DFT results

r²SCAN+D4 predicts that a neutral gallium vacancy (V_Ga) (site 2 of 5) in Ga5AlP5Sb [Pmm2] (24-atom cell, from the pure elements) has an E_f of 4.7 eV.